DFT results

r2SCAN molecular dynamics gives one impact of a neutral 25 eV Ar atom on Br-terminated Si(100)-(2×1) (one Br per dimer atom) (incident along the normal, aimed at a point 0.1 Å from the middle of the widest gap between the top atoms, on a line that passes 1.90 Å from Si 1.2 Å below the top and 0.15 Å from Si 2.5 Å below the top, slab at 0 K, depths below the host's highest atom, negative above it) (remark: one trajectory, not a mean) a slab KE at t = 1.2 fs of 0.00 eV, a slab KE at t = 7.1 fs of 0.00 eV, a slab KE at t = 13 fs of 0.00 eV, a slab KE at t = 19 fs of 0.01 eV, a slab KE at t = 25.1 fs of 0.06 eV and a slab KE at t = 31.4 fs of 0.19 eV.

r2SCAN molecular dynamics predicts that one impact of a neutral 50 eV Ar atom on Cl-covered Si0.5Ge0.5(100)(2×1) (two Cl per dimer, one on each atom) (incident at 75° from the normal, on a line that passes 1.85 Å from Cl 1.9 Å above the top and 1.08 Å from Cl 2.0 Å above the top, slab at 0 K, depths below the host's highest atom, negative above it) (remark: one trajectory, not a mean) has a slab KE at t = 0.8 fs of 0.00 eV, a slab KE at t = 5 fs of 0.00 eV, a slab KE at t = 9.2 fs of 0.00 eV, a slab KE at t = 13.4 fs of 0.00 eV, a slab KE at t = 17.6 fs of 0.00 eV and a slab KE at t = 21.7 fs of 0.00 eV.